1. CaZrO$_3$ (calcium zirconium trioxide) (P4mm), at the lattice parameters of PbZrO$_3$: HSE06@PBE calculated min. direct gap 5.466 eV
2. 15R-zinc monosulfide (R3m): DFT-PBEsol total-energy difference E − E_P63mc 0.33 meV atom⁻¹
3. InBN$_2$ (P-6m2), at the lattice parameters of GaBN$_2$: DFT (LDA) N(E) within ~0.2 eV of E$_F$ 0.156 states/eV per atom, average Fermi velocity 3.779 10⁵ m/s
4. Si$_7$C (P-43m): PET-OMat-S (machine-learned potential) cell volume per atom 17.5 Å^3/atom
5. Cs$_2$Co$_2$ZnO$_4$ (cesium cobalt zinc oxide) (C2/c): PBE+U unit-cell parameter a 15.87 Å, unit-cell edge length b 6.794 Å, unit-cell edge length c 5.889 Å, β (conventional cell) 101.2 °
6. AgLi$_2$N (silver lithium nitride) (P4/mmm): DFT-PBEsol cell volume per atom 15.6 Å^3/atom
7. NbSiC$_2$ (P6$_3$mc): SevenNet-0 (machine-learned potential) (remark: doubtful: it relaxed to a cell whose proportions differ from the given one's by over 8%) cell volume per atom 12.1 Å^3/atom
8. YAlO3 (R32), -2% uniaxial strain along [0001]: SCAN electron effective mass m* 0.54 m0